crystal  symmetry  method  result
RbBiIn₂Br₆  #146  r²SCAN+rVV10  E_above_hull 118 meV per atom; E_coh 2.74 eV per atom; crystal density 4.51 g/cm3; energy of formation including the spin-orbit interaction -0.942 eV per atom
Mg₆NiCoO₈  #123  r²SCAN+U  E_above_hull 0.0 meV per atom; crystal density 4.37 g/cm3